DFT results

According to r2SCAN meta-GGA, YRe2SiC (Cmcm) has a heat of formation of -0.5 eV per atom. At the r2SCAN meta-GGA level, LuFe4Al8 (I4/mmm) shows a heat of formation of -0.4 eV per atom.